{"formula": "tetragonal scandium indium aluminum nitride (Sc2InAlN4)", "sg": "P4/mmm", "xc": "HSE06 hybrid DFT", "calculated minimum direct band gap [eV]": 1.994}
{"formula": "KRhSe2", "sg": "P-3m1", "xc": "HISS+SOC", "calculated minimum direct band gap [eV]": 2.495, "hole effective mass mh* harmonically averaged over directions [m0]": 0.779}
{"formula": "Rb2PdSSe", "sg": "Cmc21", "case": "(100) surface, 3.7 Å film", "xc": "MS-PBEl", "calculated minimum direct band gap [eV]": 0.921}
{"formula": "monoclinic Ge2 Na1 O6 Sc1", "sg": "C2/c", "case": "(001)-oriented surface, d_slab = 8.0 Å", "xc": "r2SCAN meta-GGA", "calculated minimum direct band gap [eV]": 2.371}
{"formula": "rhombohedral KSnF3 (potassium trifluorostannate(II))", "sg": "R-3", "case": "(10-11)-oriented surface, d_slab = 16.0 Å", "xc": "HSE06 hybrid DFT", "calculated minimum direct band gap [eV]": 4.676}
{"formula": "trigonal As2 Ga3 In1 N2", "sg": "P3m1", "case": "(11-20)-oriented surface, d_slab = 3.6 Å", "xc": "DFT (PBEsol)", "calculated minimum direct band gap [eV]": 1.882}
{"formula": "orthorhombic Cd3 Mg2 S3 Se2", "sg": "Imm2", "case": "(100)-oriented surface, d_slab = 6.2 Å", "xc": "HSE06 hybrid DFT", "calculated minimum direct band gap [eV]": 2.645}
{"formula": "orthorhombic zinc tin nitride", "sg": "Pna2_1", "case": "(010)-oriented surface, d_slab = 10.1 Å", "xc": "HSE12s", "calculated minimum direct band gap [eV]": 1.590}